When Mg2Cd3STe4 [R3m, rhombohedral] is calculated with rev-vdW-DF2, the ΔEf is -0.70 eV/atom. When Hf3Fe2Ni [P4/mmm, tetragonal] (+3% strain applied along the [100] axis) is calculated with MACE-MPA-0 (machine-learned potential), the mean atomic volume is 15.8 Å3/atom. When SrMg2TeO6 [R-3, rhombohedral] (under 7.5 GPa pressure) is calculated with DFT (LDA), the mean atomic volume is 11.8 Å3/atom. When SrCu2 [Fd-3m, cubic] is calculated with PET-MAD-S 1.6 (machine-learned potential), the G_VRH is 16.01 GPa, the VRH Young's modulus is 43.75 GPa, the elastic constant C11 is 72.44 GPa, the elastic constant C12 is 45.66 GPa, the elastic constant C44 is 18.04 GPa and the νH is 0.366.